tetragonal (P42/nmc) ZrO₂ co-doped with Gd on 6.25% and Sc on 6.25% of the cation sites, with compensating vacancies on 3.12% of the O sites, stress-free, one quasi-random Zr28Gd2Sc2O62 cell by r2SCAN+rVV10 (remark: this method missed its lab check) -> mean static dielectric constant at fixed strain 34.2, lowest principal static dielectric constant at constant strain 26.7, intermediate principal value of the clamped static dielectric tensor 31.2, highest principal static relative permittivity at constant strain 44.9
reconstruction of the clean β-phase Ga₂O₃ (010) face, after HF adsorption (15.3 molecules nm⁻²), reaction HF(g) → HF(surface, split or whole), 1.37 nm² cell by rev-vdW-DF2//r2SCAN+rVV10 (remark: not checked against measurements; a rebuilt layer, which a real surface needn't reach) -> average reaction energy from zero to this coverage -1.23 eV, mean reaction energy between 10.2 nm⁻² and this coverage -0.74 eV
single Al atom on unsupported 1H-phase WS₂ monolayer with a W vacancy and three of the S atoms bonded to it also missing, cut from the upper face by RPBE on r2SCAN+rVV10 geometries (remark: the same calculation in r2SCAN+rVV10 missed its lab check) -> adsorption energy at the most stable site, relative to the isolated atom (positive = bound) 3.77 eV, transition-state energy for penetration relative to the free atom -2.26 eV, most favourable site energy, adatom on the perfect sheet taken as zero -3.26 eV, transition-state energy for passing through the sheet, relative to an adatom on the pristine sheet -1.76 eV
gas-phase dissociation InCl2(NEtMe)⁻ → InCl2 + NEtMe⁻ by ωB97M-V//ωB97X-D3(BJ) (remark: not checked against measurements) -> dissociation energy at 0 K 3.59 eV
single gas-phase pair of neutral Co and Ba atoms, lowest electronic state found by scalar-relativistic r2SCAN -> E(HOMO) at a distance of 1.3 Å -2.64 eV, E(HOMO) at a distance of 1.4 Å -2.63 eV, E(HOMO) at a distance of 1.5 Å -2.66 eV, E(HOMO) at a distance of 1.6 Å -2.72 eV, E(HOMO) at a distance of 1.8 Å -2.91 eV, E(HOMO) at a distance of 2 Å -3.09 eV
one Bi atom on a free-standing 1H-WSe₂ sheet with an isolated W vacancy, where it lands from above, in a periodic sheet of 80 atoms by HSE06+rVV10 on r2SCAN+rVV10 geometries -> top filled electronic level, measured from the vacuum level on the side where the atom sits -4.87 eV, energy of the lowest unoccupied state referenced to the atom-side vacuum level -3.97 eV
H-covered Si(001)-2×1, reaction SiHCl3(g) + H* → SiHCl2* + HCl(g) (exchange with a surface group; the two bonds swap partners) at a surface Si atom, 2.36 nm² cell by transition-state theory on RPBE//r2SCAN+rVV10 (remark: not checked against measurements) -> log10 of the gas-surface reaction rate in s⁻¹ per free site at a reactant gas pressure of 1 Torr and 400 °C -17.9, log10 of the gas-surface reaction rate in s⁻¹ per free site at a reactant gas pressure of 1 Torr and 600 °C -13.2, log10 of the gas-surface reaction rate in s⁻¹ per free site at a reactant gas pressure of 1 Torr and 800 °C -10.3, log10 of the gas-surface reaction rate in s⁻¹ per free site at a reactant gas pressure of 1 Torr and 1000 °C -8.2
clean tungsten (110) surface, reaction [C5H7O2]* + HfCl4 → Cl* + [C5H7O2]HfCl3* at a full inhibitor layer of acetylacetone (enol) (bound by Hacac → C5H7O2* + ½ H2; 2.7 per nm²), 1.48 nm² cell, gas at 10 Pa by transition-state theory on rev-vdW-DF2//r2SCAN+rVV10 (remark: not checked against measurements; a higher saddle may lie on the way; an unconfirmed saddle; with estimated vibrations) -> base-10 logarithm of the unimolecular rate constant from the adsorbed state in s⁻¹ at 250 °C 1.8
surface reaction CH₂CCCHCHC_ads → CHCCCHCHC_ads + H_ads on NiSi(111), Ni/Si termination by optB88-vdW//rev-vdW-DF2 (remark: the same calculation in rev-vdW-DF2 missed its lab check) -> forward activation barrier from the adsorbed reactant 1.50 eV
gaseous triisopropylgallium (Ga(iPr)3), Ga atom (bonded to 3 C), isolated molecule by PBEsol ΔSCF on r2SCAN+rVV10 geometries (remark: its lab check passed, but lacked some of these elements; its calibration, in a metal, may not carry over) -> Ga 2p3/2 ionization potential (IP, relative to vacuum, aligned to one experimental line) 1122.43 eV
amorphous indium zinc oxide with an atomic In:Zn ratio of 1:3, O atom (neighbours Zn at 1.90 Å (which has 4 O), Zn at 1.92 Å (3 O), Zn at 2.13 Å (5 O), Zn at 2.16 Å (5 O); 3.42 Å from the defect) at an O vacancy (charge +1; the missing O was bonded to 1 In and 3 Zn; nearest metals Zn at 1.8 Å, Zn at 2.0 Å, Zn at 2.4 Å, In at 2.6 Å and Zn at 3.1 Å) by LAK on r2SCAN geometries (remark: not checked against measurements; a learned potential made the glass; it may ionize in a larger cell; this form is never the stable one in HSE06) -> contact hyperfine parameter for O-17 -21.3 MHz, principal value of A(¹⁷O) with the smallest magnitude -14.4 MHz, intermediate-magnitude ¹⁷O A-tensor principal component -14.5 MHz, principal value of A(¹⁷O) with the largest magnitude -34.8 MHz
clean molybdenum (110) surface, reaction [C4H9S]* + TaCl5 → Cl* + [C4H9S]TaCl4* at a full inhibitor layer of butanethiol (bound by BuSH → C4H9S* + ½ H2; 5.9 per nm²), less one molecule per cell,, 1.54 nm² cell, gas at 10 Pa by transition-state theory on rev-vdW-DF2//r2SCAN+rVV10 (remark: not checked against measurements; from a constrained structure, not a true saddle; its electronic state is in doubt; other bonds change too; the adsorbed precursor is ionized, so this holds only at about one per cell; the separated products may be too high; the top may be a constrained point on the way into the layer; with estimated vibrations) -> log10(net TOF / s⁻¹) at 250 °C, without competing reactions -9.0, log10(net TOF / s⁻¹) at 400 °C, without competing reactions -7.1, log10(net TOF / s⁻¹) at 550 °C, without competing reactions -5.8
single gas-phase pair of neutral He and Zr atoms, lowest electronic state found, the interaction energy over the bare nuclei's repulsion by scalar-relativistic r2SCAN (remark: not checked against measurements; r2SCAN's free Zr atom has a configuration that isn't the lowest in CCSD(T)) -> screening function φ(0.6 Å) 0.0645, screening function φ(0.7 Å) 0.0461, screening function φ(0.8 Å) 0.0337, screening function φ(0.9 Å) 0.0250, screening function φ(1 Å) 0.0184, screening function φ(1.1 Å) 0.0134
LiRuGa₂ in Fm3̄m by r2SCAN with spin–orbit coupling + Boltzmann transport (remark: the same calculation in r2SCAN missed its lab check) -> electron mean free path at 295 K, ρλ/ρph 3.72 nm, current-weighted average mean free path of electrons at 295 K 4.11 nm
V_O in amorphous In-Ga-Zn-O (In:Ga:Zn = 3:2:1 at. ratio), 174-atom sample no. 5, Fermi level at the conduction band minimum, against ½O2 by HSE06 (relaxed in HSE06) (remark: a learned potential made the glass; not checked against measurements) -> formation energy of the most stable site plus percolation barrier for migration, charge +2 3.51 eV
single gas-phase pair of neutral C and Ag atoms, lowest electronic state found, relative to the separate atoms by scalar-relativistic PBE0 (remark: not checked against measurements) -> interaction energy ΔE_int at 1.6 Å -0.072 eV, interaction energy ΔE_int at 1.8 Å -1.444 eV